Li2SiSe3 (space group #36)
functional: r2SCAN
lattice contribution to the thermal conductivity at 300 K, maximized over direction (Boltzmann equation, r2SCAN functional): 4.06 W/m-K

Sr3Al2N4 (space group #52)
functional: r2SCAN
lattice contribution to the thermal conductivity at 300 K, maximized over direction (Boltzmann equation, r2SCAN functional): 5.85 W/m-K